Computed values

compound & system & functional & remark & result \\
\hline
reaction Hf(N(CH3)2)(NH3)* → Hf(N(CH3)2)(NH2)* + H* on Hf/N-terminated HfN(100) & - & rev-vdW-DF2 & this method missed its lab check; the program warned about an electronic state; the barrier may be too low, as DFT didn't follow the whole path & activation barrier from the adsorbed reactant 0.25 eV \\
β-Si$_{3}$N$_{4}$(0001) surface with 6.0 NH$_{2}$/nm² and 6.0 NH/nm² & reaction N-H* + ZrCl4 → N-ZrCl3* + HCl (first ligand exchange), periodic surface cell, 1.50 nm² & ωB97M-V//r2SCAN+rVV10 & not checked against measurements & reaction energy (from the separated reactants to the separated products) -0.42 eV; reaction energy (from the separated reactants to the separated products, at the best site found) -0.97 eV; reaction energy (from the separated reactants to the adsorbed products, before desorption) -0.81 eV; desorption energy of the gaseous product 0.40 eV \\
O interstitial in amorphous In-Ga-O (In:Ga = 3:1) & at a site where it rests at charge 0 as a peroxide ion, with O bonded to In at 2.11 Å, In at 2.13 Å, and O bonded to In at 2.12 Å, Ga at 2.14 Å, Fermi level at the conduction band minimum, against ½O2 & r2SCAN meta-GGA & a learned potential made the glass; not checked against measurements, and a related check on crystals missed; one site in one model; includes a lasting rearrangement of the glass & formation energy (charge 0) 1.10 eV \\
(101) surface of α-cristobalite SiO$_{2}$ with a single-silanol density of 4.9 nm⁻² & C atom (in C12H31MoN4; bonded to 3 H and N; one of 4 alike) of the adsorbed product of the step O-H* + Mo(NtBu)2(NMe2)2 → O-Mo(NtBu)(NHtBu)(NMe2)2*, coverage = 0.61/nm2 & HSE06 ΔSCF on r2SCAN+rVV10 geometries & its lab check passed, but had no case like this; the product may have lower forms & core-level C 1s binding energy (from the vacuum level of the adsorbate-free surface, calibrated to one measured line) 290.67 eV \\